First-principles data

formula	space group	case	experimental value	theory	remark	ρ(300 K) [μΩ·cm]
AuHf4N2Sn	P-6m2	-	-	DFT-PBEsol	-	35.9
InSiTi	Cmcm	-	-	DFT-r2SCAN	-	24.4
AgPt5	P4/mmm	at the lattice parameters of AgAl5	-	DFT-PBEsol	-	18.5
CLaTi	Pmmn	-	-	DFT-PBEsol	-	63.3
BaZnGa2Mg	I-4m2	on the lattice of BaZnGa2Al	-	DFT-r2SCAN	-	18.1
Al2MoNi	Fm-3m	-	-	DFT-r2SCAN	-	38.2
LaSi3Ta	P6_3/mmc	-	-	DFT-PBEsol	-	46.4
HfMo3NbTa	Cmm2	at the lattice parameters of TiTaNbMo3	-	DFT-r2SCAN	-	12.7
Sc3Pd2Mg	P4/mmm	on the lattice of Sc3Pd2Zn	-	DFT-r2SCAN	-	20.9
CuTi4	I4/mmm	-	-	DFT-r2SCAN	doubtful	130.9
MgScZn2	Fm-3m	-	-	DFT-PBEsol	-	10.0
WNi	Cmcm	-	-	DFT-PBEsol	-	14.7
Ag2CdZn	I-4m2	at the lattice parameters of Ag2ZnIn	-	DFT-PBEsol	-	6.4
C15b Cu5Zr	-	-	-	DFT-r2SCAN	-	33.9
rutile-type O2Ru	-	-	resistivity = 35.2 μΩ cm (rutile, 300 K)	DFT-r2SCAN	-	32.1
Al3CoMg2	P6_3/mmc	-	-	DFT-PBEsol	-	26.5
RhW	Pmma	-	-	DFT-r2SCAN	-	13.1
Pt2RuSc3	P4/mmm	-	-	DFT-r2SCAN	-	7.9
ZrTa2W	P4/mmm	-	-	DFT-PBEsol	-	28.5
MoTaTiW	F-43m	-	-	DFT-PBEsol	-	11.6
CMoN4Nb4	P3m1	-	-	DFT-r2SCAN	-	50.3
Ag3CuLa2	Cm	-	-	DFT-PBEsol	-	42.5
Al3Ru4Ti	P4/mmm	-	-	DFT-r2SCAN	-	12.7
AgAu2Ga	P4/mmm	at the lattice parameters of Pd2AgGa	-	DFT-PBEsol	-	5.6
CMoNTi	P31m	-	-	DFT-PBEsol	-	93.8
HfNb	P2_1/m	-	-	DFT-PBEsol	doubtful	63.5
AgWZr	P4/nmm	-	-	DFT-r2SCAN	doubtful	24.5
CHfN3Ta3	P3m1	-	-	DFT-PBEsol	-	37.3
AuSb	P2_1/m	-	-	DFT-PBEsol	-	13.4
fluorite-type NiSi2	-	under biaxial strain of +1.2% in the (111) plane	unstrained NiSi2 (Fm-3m): resistivity = 50 μΩ cm (approximate value, silicide formed at 750 C)	DFT-PBEsol	-	11.1
La2NiSi2Zn	Pmm2	-	-	DFT-r2SCAN	-	94.6
HfRh6Zr	P4/mmm	-	-	DFT-PBEsol	-	11.6